Computed values

According to r²SCAN, NpOSe [P4/nmm] has a calculated density of 10.38 g/cc, a signed distance to the hull of all other phases (positive above) of -55 meV/atom, an energy of cohesion of 5.99 eV atom⁻¹ and a DOS at the Fermi level of 0.06 per eV per atom.
According to GGA-PBE, Hg7Te10Tl2 [P-4m2, No. 115] has a formation energy from the elements of -0.1 eV atom⁻¹.
According to r2SCAN+rVV10, the (0001) facet of germanium monotelluride (GeTe) [P6_3mc, No. 186] has a γ_surf of 0.3 J m⁻².
According to Band-to-band tunnelling model with HSE06 gap and PBE momentum matrix elements, 14 um 3C-C with 2E15/cm3 doping (remark: an upper limit) has a decimal logarithm of the current density due to tunnelling at breakdown of -20 A/cm².
At the HSE06+D3 level, Cu2GeO4Zn [P2/c, No. 13] shows a calculated band gap of 2.3 eV.
At the r2SCAN+rVV10 level, the (010) Ca3H2N9Y8 surface [C2/m, No. 12] shows a work function of 2.4 eV.
According to optB86b-vdW, CsIO6Sb4 [P6/mmm, No. 191] has a magnetic moment per atom of 0.0 Bohr magnetons per atom.
At the GGA-PBEsol level, CaH6RuZn [F-43m, No. 216] shows an electronic contribution to the dielectric constant of 6.59, a min ω_opt(Γ) of 34 cm-1 and a highest phonon frequency at Γ with the non-analytical term correction of 1910 cm-1.
At the r²SCAN level, the (001) Al4BaPt3 surface [P4/mmm, No. 123] shows a work function of 1.6 eV.
According to optB86b-vdW, F3InSn [P4/nmm, No. 129] has a formation energy from the elements of -2.1 eV atom⁻¹.
At the r²SCAN level, Pd2TiAl [P63/mmc] (no spin) shows a calculated band gap of 0.0 eV.
At the r2SCAN+D4 level, yttrium(III) bromide (YBr3) [R-3, No. 148] shows a calculated density of 3.87 g/cc and a signed distance to the hull of all other phases (positive above) of -251 meV/atom. In the lab, it shows a density of 3.95 g/cm³ (FeCl3 type).
According to r2SCAN+rVV10, Ba2BiScO6 [Fm-3m] has a formation energy from the elements of -2.8 eV atom⁻¹.
According to our DFT code (PBEsol), Ru: the Ru(0001) surface with 1 B and 2 C added, structure f871f3 has an energy difference ΔE with respect to the starting configuration of -0.97 eV.
According to r²SCAN, CuNaSe [P4/nmm, No. 129] has a magnetic moment per atom of 0.0 Bohr magnetons per atom.
At the GGA-PBE level, NbSbTc [F-43m, No. 216] shows a calculated band gap of 0.0 eV.
At the r2SCAN+rVV10 level, Cd6Cs2Pd [C2/m, No. 12] shows a magnetic moment per atom of 0.0 Bohr magnetons per atom.
According to r2SCAN+rVV10, BaHgO2 [R-3m, No. 166] has a magnetic moment per atom of 0.0 Bohr magnetons per atom.
According to r²SCAN, CaN7Si4Y [P6_3, No. 173] has a calculated density of 3.73 g/cc and an energy of cohesion of 5.93 eV atom⁻¹.
According to our DFT code (PBEsol), Si: the Si(001) surface with 1 C, 1 O and 1 H added, structure cce3fd has an energy difference ΔE with respect to the starting configuration of -0.42 eV.
At the VASP (PBEsol with hybrid band edges) level, a crystal of SnS grown at anion share 1 and a temperature of 300 °C, with sodium doping of 10^16.3 per cm³ shows a log10 hole carrier concentration (cm-3) of 18.29, an acceptor depth of 0.00140 eV and a dopant supersaturation of -0.566 eV.
According to GGA-PBE, the (010) MgNiY surface [Cmcm, No. 63] (ISPIN = 1) has a γ_surf of 0.7 J m⁻².
At the PET-MAD (on structures that it relaxed, not DFT) level, the (0001) surface of LaAlSi2 [P-3m1] shows a dissociative adsorption barrier of gas-phase H2 (MLIP, on MLIP-relaxed structures) of 0.67 eV and a dissociation barrier of adsorbed H2 (MLIP, on MLIP-relaxed structures) of 0.74 eV.
According to r²SCAN, RbTlTa2O6 [Imma] has a cell volume per atom of 15 A^3/atom.
At the r²SCAN level, Cr3Si-type trimolybdenum silicide shows a calculated band gap of 0.0 eV. Experiment gives it a band gap of 0 eV (a metal, no gap).
According to HSE, Ca3PF3 [Pm-3m] has a calculated band gap of 3.4 eV.
According to r²SCAN, CuEuFSe [P4/nmm, No. 129] (remark: the magnetic order is undecided) has a magnetic moment per atom of 1.8 Bohr magnetons per atom.
At the r²SCAN level, Mg2N2Sr [P-3m1, No. 164] shows a magnetic moment per atom of 0.0 Bohr magnetons per atom.
According to r²SCAN, AgPd2Re2 [P-3m1, No. 164] has a cell volume per atom of 15 A^3/atom.
According to r²SCAN, Na2CdCl4 [Pbam] has a calculated band gap of 4.4 eV.
According to r2SCAN+rVV10, the (110) surface of RhH2 [Fm-3m] has a work function of 4.7 eV.
According to r²SCAN, CIn2Nb2 [P-3m1, No. 164] has a magnetic moment per atom of 0.0 Bohr magnetons per atom.